Relaxed structures from a DFT study of the Ga vacancy at the threading edge (a-type) dislocation in GaN (P63mc)

They can include metastable forms and reference structures, such as a clean host or a free molecule. Learned potentials proposed many of the starting structures, and made any amorphous part.

The defect in the dipole's cell (Ga339N340, charge -1), relaxed in r2SCAN:
679
Lattice="27.1075 0 -0.0001 1.6682 27.6389 -0.0003 0 0 10.3674" pbc="T T T"
Ga 18.023 8.416 0.001
Ga 21.159 8.369 0.001
Ga 24.3 8.421 0
Ga 14.936 8.56 0
Ga 27.397 8.57 -0.001
Ga 19.62 11.148 0.003
Ga 22.7 11.147 0.003
Ga 16.587 11.307 0
Ga 25.739 11.306 -0.001
Ga 21.158 13.858 0.014
Ga 16.825 17.036 0.007
Ga 25.492 17.023 0.011
Ga 13.806 17.244 -0.001
Ga 10.73 17.384 0
Ga 17.63 22.537 0.013
Ga 24.659 22.503 0.03
Ga 19.445 25.144 -0.001
Ga 16.031 25.329 0
Ga 26.254 25.264 0
N 18.024 8.424 1.949
N 21.159 8.373 1.949
N 24.299 8.427 1.949
N 14.931 8.573 1.948
N 27.402 8.58 1.946
N 3.317 8.806 1.938
N 11.914 8.789 1.94
N 6.133 9.203 1.889
N 9.096 9.185 1.892
N 19.626 11.166 1.942
N 22.693 11.163 1.942
N 16.595 11.322 1.942
N 25.732 11.315 1.941
N 1.62 11.548 1.94
N 13.602 11.543 1.941
N 4.558 11.84 1.924
N 10.669 11.829 1.926
N 7.617 11.952 1.92
N 21.158 13.902 1.939
N 24.156 14.038 1.93
N 18.169 14.058 1.931
N 15.192 14.302 1.94
N 27.133 14.295 1.939
N 3.01 14.534 1.935
N 12.212 14.533 1.937
N 6.068 14.668 1.934
N 9.161 14.667 1.934
N 22.594 16.736 1.889
N 19.732 16.78 1.892
N 25.526 17.032 1.945
N 16.794 17.05 1.943
N 1.425 17.249 1.938
N 13.792 17.26 1.94
N 4.498 17.386 1.94
N 7.614 17.434 1.941
N 10.726 17.392 1.941
N 23.728 19.715 1.855
N 18.577 19.753 1.855
N 26.804 19.941 1.922
N 15.512 19.967 1.926
N 2.836 20.076 1.939
N 12.382 20.097 1.942
N 6.018 20.157 1.944
N 9.208 20.165 1.946
N 21.089 22.368 1.934
N 19.481 0.178 1.963
N 22.837 0.208 1.962
N 16.12 0.265 1.965
N 26.233 0.341 1.961
N 12.724 0.446 1.966
N 2.536 0.51 1.963
N 9.318 0.638 1.97
N 5.942 0.662 1.969
N 17.837 2.921 1.961
N 21.154 2.891 1.96
N 24.487 2.948 1.96
N 14.493 3.038 1.964
N 0.753 3.082 1.962
N 11.095 3.236 1.969
N 4.169 3.27 1.968
N 7.634 3.444 1.982
N 19.526 5.623 1.957
N 22.79 5.629 1.957
N 16.26 5.7 1.959
N 26.072 5.716 1.958
N 2.288 5.881 1.962
N 12.959 5.857 1.964
N 9.559 6.128 1.976
N 5.701 6.154 1.974
N 17.609 22.511 1.973
N 24.71 22.477 1.963
N 14.216 22.732 1.956
N 28.099 22.682 1.95
N 4.317 22.818 1.952
N 7.615 22.879 1.954
N 10.905 22.85 1.955
N 19.438 25.129 1.969
N 22.839 25.095 1.966
N 26.267 25.244 1.961
N 16.025 25.306 1.964
N 2.566 25.414 1.957
N 12.634 25.497 1.962
N 5.941 25.55 1.96
N 9.285 25.584 1.962
Ga 19.49 2.022 2.59
Ga 22.829 2.049 2.589
Ga 16.145 2.11 2.591
Ga 26.199 2.175 2.591
Ga 2.495 2.35 2.593
Ga 12.76 2.292 2.593
Ga 5.926 2.523 2.596
Ga 9.336 2.5 2.597
Ga 21.158 4.73 2.591
Ga 17.876 4.761 2.591
Ga 24.449 4.785 2.591
Ga 0.664 4.916 2.591
Ga 14.574 4.878 2.591
Ga 4.056 5.109 2.595
Ga 11.202 5.078 2.596
Ga 7.642 5.312 2.635
Ga 16.427 7.538 2.594
Ga 19.576 7.461 2.594
Ga 22.745 7.466 2.594
Ga 25.902 7.552 2.593
Ga 1.9 7.704 2.593
Ga 13.332 7.685 2.594
Ga 4.91 7.917 2.593
Ga 10.32 7.897 2.595
Ga 21.16 10.205 2.595
Ga 18.067 10.26 2.595
Ga 24.256 10.262 2.595
Ga 15.027 10.418 2.592
Ga 27.304 10.422 2.592
Ga 3.191 10.649 2.588
Ga 12.035 10.635 2.589
Ga 6.111 10.994 2.588
Ga 9.116 10.982 2.589
Ga 19.621 12.987 2.596
Ga 22.695 12.984 2.597
Ga 16.61 13.162 2.588
Ga 25.718 13.152 2.588
Ga 1.592 13.395 2.588
Ga 13.63 13.392 2.588
Ga 10.654 13.646 2.59
Ga 4.571 13.654 2.589
Ga 7.614 13.754 2.589
Ga 21.153 15.708 2.586
Ga 18.183 15.887 2.586
Ga 24.145 15.86 2.587
Ga 27.098 16.143 2.59
Ga 15.227 16.151 2.591
Ga 2.996 16.365 2.588
Ga 12.224 16.366 2.589
Ga 6.066 16.49 2.589
Ga 9.16 16.489 2.589
Ga 19.805 18.554 2.643
Ga 16.971 18.905 2.557
Ga 25.343 18.892 2.554
Ga 1.3 19.088 2.576
Ga 13.911 19.1 2.58
Ga 4.444 19.218 2.582
Ga 10.779 19.224 2.584
Ga 7.614 19.265 2.585
Ga 19.368 21.431 2.614
Ga 15.855 21.781 2.575
Ga 26.435 21.756 2.565
Ga 2.682 21.904 2.578
Ga 12.53 21.927 2.582
Ga 5.978 21.989 2.583
Ga 9.252 21.998 2.585
Ga 21.135 24.2 2.571
Ga 17.699 24.347 2.58
Ga 24.582 24.284 2.573
Ga 28.003 24.509 2.578
Ga 14.292 24.568 2.584
Ga 4.277 24.653 2.584
Ga 7.617 24.717 2.586
Ga 10.942 24.69 2.586
Ga 22.832 26.944 2.586
Ga 19.455 26.978 2.587
Ga 16.059 27.149 2.588
Ga 26.227 27.074 2.587
Ga 2.529 27.247 2.588
Ga 12.657 27.344 2.589
Ga 5.931 27.395 2.589
Ga 9.293 27.434 2.59
Ga 7.609 8.467 2.719
Ga 22.541 18.482 2.662
Ga 22.698 21.267 2.66
N 21.193 19.856 2.981
N 21.159 4.746 4.549
N 17.878 4.777 4.55
N 24.448 4.804 4.548
N 16.433 7.531 4.539
N 19.577 7.46 4.541
N 22.744 7.466 4.541
N 25.896 7.547 4.538
N 1.883 7.69 4.533
N 13.348 7.669 4.535
N 4.874 7.89 4.523
N 10.353 7.869 4.526
N 7.607 8.17 4.511
N 18.058 10.239 4.536
N 21.159 10.19 4.536
N 24.264 10.243 4.535
N 15.012 10.387 4.534
N 27.319 10.394 4.533
N 3.202 10.627 4.529
N 12.023 10.611 4.531
N 9.1 10.935 4.508
N 6.126 10.95 4.506
N 19.609 12.954 4.53
N 22.706 12.952 4.53
N 16.572 13.11 4.527
N 25.754 13.103 4.526
N 1.614 13.368 4.531
N 13.607 13.364 4.532
N 4.589 13.628 4.523
N 10.635 13.619 4.525
N 7.614 13.731 4.52
N 21.155 15.651 4.511
N 18.112 15.787 4.512
N 24.21 15.767 4.513
N 15.2 16.121 4.532
N 27.123 16.114 4.531
N 3.015 16.344 4.531
N 12.205 16.343 4.532
N 6.073 16.475 4.53
N 9.153 16.474 4.531
N 19.583 18.341 4.529
N 22.746 18.307 4.55
N 16.886 18.883 4.509
N 25.429 18.865 4.506
N 1.341 19.073 4.529
N 13.872 19.084 4.532
N 4.459 19.213 4.535
N 10.764 19.218 4.537
N 7.614 19.262 4.537
N 26.473 21.766 4.547
N 2.692 21.92 4.545
N 12.52 21.94 4.547
N 5.981 22.003 4.545
N 9.249 22.011 4.546
N 24.593 24.368 4.547
N 28.014 24.551 4.546
N 4.284 24.684 4.549
N 19.489 2.048 4.554
N 16.143 2.136 4.555
N 22.83 2.078 4.553
N 26.201 2.21 4.552
N 12.755 2.325 4.559
N 2.498 2.385 4.557
N 5.928 2.549 4.567
N 9.331 2.525 4.568
N 0.66 4.938 4.55
N 14.578 4.895 4.552
N 4.051 5.134 4.56
N 11.204 5.102 4.561
N 7.638 5.325 4.594
N 19.204 21.523 4.595
N 23.051 21.492 4.609
N 15.82 21.795 4.551
N 21.134 24.192 4.56
N 17.68 24.407 4.552
N 14.28 24.603 4.552
N 7.619 24.742 4.55
N 10.937 24.715 4.551
N 19.454 27.003 4.558
N 22.828 26.976 4.556
N 26.233 27.118 4.552
N 16.05 27.189 4.556
N 2.536 27.288 4.552
N 5.936 27.427 4.556
N 12.649 27.376 4.558
N 9.291 27.461 4.558
Ga 21.171 19.293 4.932
Ga 19.481 0.196 5.18
Ga 22.837 0.229 5.179
Ga 16.12 0.285 5.181
Ga 26.232 0.371 5.18
Ga 2.536 0.543 5.181
Ga 12.721 0.476 5.181
Ga 5.941 0.684 5.182
Ga 9.317 0.659 5.182
Ga 17.838 2.938 5.181
Ga 21.155 2.908 5.181
Ga 24.487 2.968 5.18
Ga 0.751 3.109 5.18
Ga 14.494 3.059 5.181
Ga 4.169 3.301 5.18
Ga 11.094 3.264 5.181
Ga 7.633 3.454 5.182
Ga 19.529 5.63 5.181
Ga 22.789 5.637 5.18
Ga 16.265 5.705 5.179
Ga 26.068 5.724 5.178
Ga 2.281 5.889 5.173
Ga 12.966 5.862 5.174
Ga 9.557 6.149 5.171
Ga 5.702 6.181 5.171
Ga 18.023 8.413 5.184
Ga 21.159 8.366 5.184
Ga 24.3 8.417 5.183
Ga 14.932 8.552 5.184
Ga 27.401 8.562 5.183
Ga 3.308 8.784 5.18
Ga 11.922 8.764 5.182
Ga 6.163 9.146 5.16
Ga 9.063 9.127 5.162
Ga 19.62 11.143 5.187
Ga 22.699 11.142 5.187
Ga 16.576 11.288 5.184
Ga 25.75 11.284 5.184
Ga 1.631 11.525 5.179
Ga 13.591 11.518 5.18
Ga 4.577 11.812 5.176
Ga 10.649 11.8 5.177
Ga 7.616 11.928 5.175
Ga 21.158 13.864 5.181
Ga 18.13 13.995 5.185
Ga 24.194 13.98 5.187
Ga 15.175 14.277 5.178
Ga 27.15 14.273 5.177
Ga 3.027 14.515 5.18
Ga 12.194 14.512 5.181
Ga 6.074 14.655 5.18
Ga 9.153 14.653 5.181
Ga 19.669 16.623 5.216
Ga 22.653 16.593 5.227
Ga 16.785 17.035 5.16
Ga 25.534 17.02 5.159
Ga 1.437 17.238 5.179
Ga 13.778 17.246 5.18
Ga 4.504 17.38 5.181
Ga 7.613 17.431 5.181
Ga 10.718 17.384 5.182
Ga 18.497 19.728 5.218
Ga 23.823 19.705 5.231
Ga 26.835 19.945 5.178
Ga 15.478 19.966 5.182
Ga 2.847 20.084 5.179
Ga 12.369 20.101 5.181
Ga 6.02 20.165 5.18
Ga 9.205 20.171 5.181
Ga 21.129 22.317 5.248
Ga 24.685 22.519 5.158
Ga 17.588 22.559 5.176
Ga 28.088 22.714 5.174
Ga 4.314 22.842 5.178
Ga 14.213 22.759 5.178
Ga 7.614 22.898 5.179
Ga 10.904 22.87 5.179
Ga 19.44 25.133 5.178
Ga 22.841 25.106 5.175
Ga 16.024 25.337 5.18
Ga 26.261 25.271 5.176
Ga 2.563 25.446 5.178
Ga 12.633 25.523 5.18
Ga 5.941 25.576 5.18
Ga 9.285 25.607 5.181
N 21.167 19.545 6.8
N 19.48 0.179 7.147
N 22.838 0.208 7.145
N 16.119 0.266 7.148
N 26.234 0.34 7.144
N 12.722 0.449 7.149
N 2.536 0.51 7.147
N 17.836 2.921 7.145
N 21.155 2.891 7.144
N 24.488 2.947 7.144
N 14.493 3.038 7.147
N 0.753 3.081 7.146
N 19.527 5.622 7.141
N 22.79 5.628 7.141
N 16.26 5.699 7.143
N 26.073 5.715 7.142
N 2.288 5.88 7.146
N 12.959 5.856 7.148
N 18.023 8.422 7.133
N 21.159 8.371 7.133
N 24.3 8.425 7.132
N 14.929 8.57 7.132
N 27.404 8.578 7.131
N 3.317 8.805 7.122
N 11.913 8.788 7.124
N 6.133 9.203 7.073
N 9.096 9.184 7.076
N 19.625 11.16 7.125
N 22.695 11.159 7.125
N 16.59 11.313 7.127
N 25.736 11.309 7.127
N 1.622 11.546 7.123
N 13.601 11.541 7.125
N 4.558 11.839 7.108
N 10.668 11.828 7.11
N 7.617 11.951 7.104
N 21.158 13.891 7.108
N 18.155 14.038 7.123
N 24.167 14.024 7.123
N 15.188 14.297 7.123
N 27.137 14.29 7.122
N 3.012 14.533 7.119
N 12.209 14.532 7.121
N 6.068 14.667 7.118
N 9.16 14.667 7.118
N 19.7 16.708 7.127
N 22.619 16.687 7.135
N 16.781 17.047 7.11
N 25.538 17.027 7.108
N 1.433 17.249 7.122
N 13.782 17.26 7.124
N 4.501 17.386 7.124
N 7.613 17.435 7.125
N 10.722 17.392 7.125
N 26.832 19.935 7.128
N 15.481 19.964 7.133
N 2.847 20.077 7.129
N 12.369 20.099 7.132
N 6.02 20.157 7.131
N 9.205 20.165 7.132
N 17.586 22.545 7.143
N 24.693 22.505 7.132
N 14.212 22.736 7.141
N 28.092 22.685 7.135
N 4.316 22.82 7.137
N 7.614 22.88 7.139
N 10.903 22.852 7.14
N 19.437 25.128 7.148
N 22.842 25.1 7.146
N 26.267 25.244 7.142
N 16.021 25.313 7.147
N 2.565 25.414 7.141
N 12.633 25.499 7.146
N 5.94 25.551 7.144
N 9.285 25.585 7.146
N 9.317 0.638 7.154
N 5.942 0.662 7.153
N 11.094 3.236 7.153
N 4.169 3.269 7.151
N 7.634 3.444 7.166
N 9.558 6.128 7.159
N 5.701 6.153 7.158
N 18.465 19.787 7.154
N 23.853 19.763 7.163
N 21.126 22.355 7.191
Ga 22.482 18.54 7.643
Ga 19.837 18.564 7.641
Ga 19.26 21.519 7.735
Ga 23.017 21.485 7.735
Ga 19.489 2.024 7.774
Ga 16.144 2.11 7.774
Ga 22.829 2.05 7.773
Ga 26.199 2.175 7.775
Ga 2.495 2.349 7.777
Ga 12.759 2.293 7.777
Ga 5.926 2.523 7.78
Ga 9.335 2.5 7.781
Ga 21.158 4.729 7.775
Ga 17.876 4.761 7.775
Ga 24.449 4.784 7.775
Ga 0.664 4.915 7.775
Ga 14.574 4.878 7.775
Ga 4.056 5.109 7.779
Ga 11.202 5.078 7.78
Ga 7.642 5.312 7.819
Ga 16.427 7.537 7.778
Ga 19.576 7.46 7.778
Ga 22.745 7.465 7.778
Ga 25.902 7.551 7.777
Ga 1.901 7.703 7.778
Ga 13.331 7.684 7.779
Ga 4.91 7.916 7.777
Ga 10.32 7.897 7.779
Ga 21.16 10.203 7.779
Ga 18.066 10.257 7.779
Ga 24.256 10.259 7.779
Ga 15.024 10.414 7.778
Ga 27.307 10.419 7.777
Ga 3.192 10.648 7.772
Ga 12.034 10.634 7.773
Ga 6.111 10.994 7.771
Ga 9.115 10.981 7.772
Ga 19.623 12.983 7.777
Ga 22.694 12.981 7.777
Ga 25.725 13.144 7.777
Ga 16.601 13.15 7.777
Ga 1.595 13.393 7.771
Ga 13.626 13.39 7.771
Ga 10.652 13.645 7.774
Ga 4.572 13.653 7.773
Ga 7.614 13.754 7.773
Ga 21.153 15.684 7.788
Ga 24.172 15.849 7.78
Ga 18.15 15.866 7.776
Ga 15.22 16.148 7.765
Ga 27.103 16.139 7.764
Ga 3 16.363 7.772
Ga 12.22 16.364 7.773
Ga 6.067 16.489 7.773
Ga 9.159 16.489 7.774
Ga 16.929 18.881 7.792
Ga 25.389 18.857 7.796
Ga 1.318 19.083 7.773
Ga 13.893 19.096 7.775
Ga 4.449 19.217 7.772
Ga 10.773 19.223 7.774
Ga 7.613 19.265 7.772
Ga 26.446 21.745 7.754
Ga 15.845 21.779 7.761
Ga 2.681 21.904 7.764
Ga 12.528 21.928 7.768
Ga 5.977 21.99 7.769
Ga 9.251 21.999 7.77
Ga 21.136 24.218 7.77
Ga 24.589 24.324 7.769
Ga 17.689 24.371 7.772
Ga 28.004 24.511 7.768
Ga 14.29 24.57 7.771
Ga 4.277 24.653 7.77
Ga 7.617 24.718 7.771
Ga 10.941 24.69 7.772
Ga 19.455 26.981 7.77
Ga 22.831 26.951 7.77
Ga 26.228 27.077 7.772
Ga 2.53 27.247 7.773
Ga 16.056 27.154 7.773
Ga 12.656 27.345 7.774
Ga 5.931 27.395 7.774
Ga 9.293 27.434 7.774
Ga 7.609 8.467 7.903
N 20.352 18.489 9.603
N 21.957 18.479 9.604
N 16.141 2.138 9.739
N 19.489 2.051 9.738
N 22.832 2.08 9.736
N 26.201 2.208 9.736
N 12.755 2.323 9.743
N 2.497 2.383 9.741
N 21.159 4.748 9.733
N 17.878 4.779 9.734
N 24.449 4.806 9.732
N 0.659 4.939 9.734
N 14.578 4.897 9.736
N 4.05 5.135 9.744
N 11.205 5.102 9.745
N 16.433 7.534 9.723
N 19.577 7.463 9.725
N 22.744 7.469 9.725
N 25.896 7.551 9.722
N 1.88 7.695 9.717
N 13.35 7.673 9.72
N 4.873 7.891 9.707
N 10.354 7.87 9.71
N 7.607 8.171 9.696
N 18.059 10.244 9.719
N 21.159 10.194 9.721
N 24.263 10.248 9.719
N 15.021 10.4 9.72
N 27.309 10.408 9.718
N 3.198 10.631 9.713
N 12.027 10.615 9.715
N 9.101 10.938 9.692
N 6.125 10.953 9.69
N 19.613 12.958 9.712
N 22.702 12.957 9.712
N 16.601 13.143 9.717
N 25.723 13.14 9.716
N 1.602 13.376 9.715
N 13.619 13.371 9.716
N 4.583 13.632 9.708
N 10.64 13.623 9.709
N 7.614 13.734 9.704
N 21.153 15.617 9.7
N 18.192 15.871 9.709
N 24.125 15.859 9.71
N 15.242 16.135 9.714
N 27.079 16.128 9.713
N 2.995 16.35 9.716
N 12.225 16.349 9.717
N 6.067 16.478 9.715
N 9.159 16.478 9.716
N 25.148 18.842 9.728
N 17.162 18.861 9.727
N 1.24 19.072 9.724
N 13.972 19.083 9.727
N 4.428 19.214 9.724
N 10.797 19.219 9.725
N 7.615 19.263 9.724
N 22.976 21.544 9.719
N 19.294 21.563 9.716
N 15.866 21.781 9.731
N 26.431 21.752 9.721
N 2.675 21.913 9.727
N 12.538 21.933 9.731
N 5.977 22 9.729
N 9.255 22.007 9.73
N 21.135 24.237 9.742
N 17.693 24.396 9.743
N 24.584 24.358 9.737
N 28.004 24.538 9.732
N 14.29 24.59 9.737
N 4.28 24.677 9.733
N 7.619 24.737 9.735
N 10.941 24.708 9.736
N 19.452 27.011 9.74
N 22.831 26.984 9.739
N 26.232 27.113 9.736
N 16.052 27.184 9.741
N 2.534 27.282 9.737
N 5.935 27.423 9.74
N 12.652 27.371 9.742
N 9.292 27.458 9.742
N 5.928 2.547 9.751
N 9.332 2.523 9.752
N 7.638 5.324 9.778
Ga 6.162 9.148 10.344
Ga 9.064 9.128 10.346
Ga 19.769 16.738 10.336
Ga 22.547 16.726 10.333
Ga 18.901 19.745 10.328
Ga 23.404 19.729 10.335
Ga 21.135 22.338 10.339
Ga 19.481 0.199 10.364
Ga 22.839 0.232 10.364
Ga 16.12 0.287 10.365
Ga 26.231 0.368 10.365
Ga 2.535 0.54 10.365
Ga 12.723 0.473 10.366
Ga 5.941 0.682 10.366
Ga 9.318 0.656 10.366
Ga 17.837 2.939 10.365
Ga 21.156 2.909 10.364
Ga 24.488 2.97 10.364
Ga 0.751 3.109 10.364
Ga 14.494 3.06 10.364
Ga 4.168 3.301 10.364
Ga 11.094 3.264 10.364
Ga 7.634 3.453 10.366
Ga 19.529 5.631 10.365
Ga 22.789 5.639 10.364
Ga 16.265 5.707 10.363
Ga 26.068 5.727 10.362
Ga 2.279 5.892 10.357
Ga 12.967 5.865 10.358
Ga 9.558 6.15 10.355
Ga 5.701 6.181 10.355
Ga 3.306 8.786 10.364
Ga 11.922 8.767 10.366
Ga 1.627 11.531 10.364
Ga 13.595 11.523 10.365
Ga 4.575 11.815 10.36
Ga 10.651 11.802 10.361
Ga 7.616 11.929 10.359
Ga 18.167 14.042 10.366
Ga 24.155 14.031 10.366
Ga 15.186 14.287 10.364
Ga 27.138 14.283 10.364
Ga 3.02 14.518 10.365
Ga 12.201 14.515 10.366
Ga 6.072 14.656 10.364
Ga 9.156 14.655 10.365
Ga 1.408 17.236 10.365
Ga 4.492 17.38 10.366
Ga 7.613 17.431 10.366
Ga 15.635 19.944 10.358
Ga 26.676 19.922 10.355
Ga 2.792 20.075 10.361
Ga 12.424 20.092 10.363
Ga 6.007 20.161 10.363
Ga 9.218 20.167 10.364
Ga 14.238 22.74 10.362
Ga 28.065 22.693 10.36
Ga 4.305 22.833 10.361
Ga 7.615 22.893 10.363
Ga 10.914 22.862 10.363
Ga 22.84 25.116 10.365
Ga 2.557 25.438 10.363
Ga 12.639 25.515 10.364
Ga 5.939 25.572 10.363
Ga 9.287 25.603 10.364
